First-principles data

We ran r2SCAN+rVV10 on Cs6ICl5 in P4/mmm and found that its ΔH_f is -2.2 eV atom⁻¹.
We ran r2SCAN on SrLa₄NiS₄ (strontium lanthanum nickel sulfide) in Cmcm and found that its ΔH_f is -2.0 eV atom⁻¹.
We ran r2SCAN on AuGa3As2Te2 in P-4m2 and found that its ΔH_f is -0.3 eV atom⁻¹.
When TlCuZn₇Be₇S₁₆ in Cm is calculated with r2SCAN, the ΔH_f is -0.9 eV atom⁻¹.
We ran PBEsol on Ba₂Nb₂O₇ (barium niobium oxide) in Cmc2₁ and found that its ΔH_f is -3.0 eV atom⁻¹.
We ran r2SCAN on intermetallic NaCu₄Cd₂Ga₅ in P4/mbm and found that its ΔH_f is 0.0 eV atom⁻¹.
We ran r2SCAN on NaAgScInO₄ in P2₁/m and found that its ΔH_f is -2.2 eV atom⁻¹.
When La₂Ti₃O₇Se₂ in Cmc2₁ is calculated with HSE06, the ΔH_f is -3.0 eV atom⁻¹.
When Li3Cu(SO4)2·2H2O in P1 is calculated with r2SCAN, the ΔH_f is -1.5 eV atom⁻¹.
We ran r2SCAN+rVV10 on ordered CuGa₀.₇₅Al₀.₂₅Te₂ in C2 and found that its ΔH_f is -0.3 eV atom⁻¹.
When CsCuWTe4 in I-4 is calculated with r2SCAN, the ΔH_f is -0.4 eV atom⁻¹.
We ran r2SCAN on intermetallic Ba₆Pd₅ in R3̄ and found that its ΔH_f is -0.5 eV atom⁻¹.
When PdGeS in Pca21 is calculated with r2SCAN, the ΔH_f is -0.5 eV atom⁻¹.
We ran HSEsol on BaBeO₂ (barium beryllium oxide) in R3̄c and found that its ΔH_f is -2.8 eV atom⁻¹.
We ran r2SCAN on Zr₄AlC₂ (zirconium aluminum carbide) in P6₃/mmc and found that its ΔH_f is -0.7 eV atom⁻¹.
We ran r2SCAN on intermetallic IrCuGa₂ in Fm3̄m and found that its ΔH_f is -0.2 eV atom⁻¹.
We ran PBEsol on CrRuP (chromium ruthenium phosphide) in P6̄2m and found that its ΔH_f is -0.5 eV atom⁻¹.
We ran PBEsol on VSb₂ (vanadium antimonide) in I4/mcm and found that its ΔH_f is -0.1 eV atom⁻¹.
When TiSi2-type TiGe₂ is calculated with r2SCAN, the ΔH_f is -0.4 eV atom⁻¹.
We ran r2SCAN on Ac₂SiSe in I4₁/amd and found that its ΔH_f is -1.5 eV atom⁻¹.
We ran HSE06 on Hf₂TaO₅N in P2₁/c and found that its ΔH_f is -3.1 eV atom⁻¹.
When Li₃Hf₉N₁₁ (lithium hafnium nitride) in P2/m is calculated with r2SCAN, the ΔH_f is -1.8 eV atom⁻¹.
We ran r2SCAN on Zn₉Ge₈Ta₂O₃₀ in R3 and found that its ΔH_f is -1.9 eV atom⁻¹.
When TlLuCl₆ (thallium lutetium chloride) in R3̄ is calculated with r2SCAN, the ΔH_f is -1.7 eV atom⁻¹.